RuAl₂ in I4/mmm, #139, Ag on the Ru site, -0.5% biaxial strain in the (001) plane, 1/9 doping / PBEsol (remark: doubtful: the moment doesn't fit the electron count, so bands are partly filled on this k-mesh) / net spin moment of the cell: 0.592 μB / largest spin moment on one atom: 0.077 μB
Sc₄Y₂O₉ in R3, #146, N on the O site (site 3 of 5), doped with 11.1% nitrogen / r2SCAN / net spin moment of the cell: 1 μB / largest spin moment on one atom: 0.669 μB
Na₂ZnGeO₄ in C2/m, #12, Cu on the Zn site, 1 in every 4 substituted / BLYP / net spin moment of the cell: 1 μB / largest spin moment on one atom: 0.548 μB
ordered Ge₀.₅Sn₂.₅N₄ in F4̄3m, #216, neutral N vacancy (next to 4 Sn), 28 atoms per supercell / PBE (remark: doubtful) / net spin moment of the cell: 0.462 μB / largest spin moment on one atom: 0.106 μB
Mg₂ZnO₃ in P6̄m2, #187, Au on the Mg site (site 3 of 3), 1 in every 16 substituted / PBEsol / net spin moment of the cell: 1 μB / largest spin moment on one atom: 0.424 μB
ordered Ga₀.₅Al₁.₅O₃ in R3, #146, Zn on the Al site (site 1 of 3), 1 in every 12 substituted / LDA / net spin moment of the cell: 1 μB / largest spin moment on one atom: 0.121 μB
beta-Si₃N₄ in P6₃/m, #176, neutral H interstitial, 28 atoms per supercell / r2SCAN (remark: doubtful) / net spin moment of the cell: 0.109 μB / largest spin moment on one atom: 0.009 μB
Cu₂GaAlO₄ in P3̄m1, #164, Zn on the Al site, -1.2% biaxial strain in the (0001) plane, 1/4 doping / PBEsol (remark: doubtful) / net spin moment of the cell: 0.999 μB